r2SCAN meta-GGA run on germanium(II) telluride (No. 160), polar rhombohedral structure, in biaxial tension in (10-10), equal strains in the plane, free along its normal (remark: not checked against measurements; approximate; only a few wavevectors were tested) finished: critical true stress σc (elastic instability occurs first) = 1.95 GPa, nominal biaxial strain at the first lattice instability = 4.2 %
r2SCAN meta-GGA run on zirconium trialuminide (No. 139), D023 structure, in tension along [100], other stresses relaxed (remark: not checked against measurements; approximate; only a few wavevectors were tested) finished: σ_true at first loss of stability (by phonon softening) = 18.8 GPa, tensile engineering strain at first instability = 12.3 %
r2SCAN meta-GGA run on LiTaO3 (R3c), LiNbO3-type structure, in biaxial tension in (11-20), equal strains in the plane, free along its normal (remark: not checked against measurements; approximate; only a few wavevectors were tested) finished: critical true stress σc (elastic instability occurs first) = 13.6 GPa, nominal biaxial strain at the first lattice instability = 6.7 %
r2SCAN meta-GGA run on indium monoarsenide (No. 216), under a constant hydrostatic pressure of 4 GPa, in tension along [100], other stresses relaxed, stress and strain counted from the hydrostatic state (remark: not checked against measurements; approximate; only a few wavevectors were tested) finished: critical true stress σc (elastic instability occurs first) = 14.8 GPa, tensile engineering strain at first instability = 22.3 %
r2SCAN meta-GGA run on tantalum trialuminide (No. 139), D022 structure, under a constant hydrostatic pressure of 4 GPa, in shear on (001) along [010], other stresses relaxed, stress and strain counted from the hydrostatic state (remark: not checked against measurements; approximate; only a few wavevectors were tested) finished: σ_true at first loss of stability (by phonon softening) = 20.2 GPa, critical engineering shear strain γc for the first lattice instability = 21.8 %
r2SCAN meta-GGA run on TiAl3 (I4/mmm), D022 structure, in tension along [001], other stresses relaxed (remark: not checked against measurements; approximate; only a few wavevectors were tested) finished: σ_true at first loss of stability (by phonon softening) = 26.2 GPa, tensile engineering strain at first instability = 20.2 %
r2SCAN meta-GGA run on ScN (Fm-3m), in shear on (001) along [110], other stresses relaxed (remark: not checked against measurements; approximate; only a few wavevectors were tested) finished: σ_true at first loss of stability (by phonon softening) = 27.2 GPa, critical engineering shear strain γc for the first lattice instability = 18.6 %
r2SCAN meta-GGA run on ruthenium monosilicide (No. 221), in shear on (123) along [11-1], other stresses relaxed (remark: not checked against measurements; approximate; only a few wavevectors were tested) finished: σ_true at first loss of stability (by phonon softening) = 14.2 GPa, critical engineering shear strain γc for the first lattice instability = 11.3 %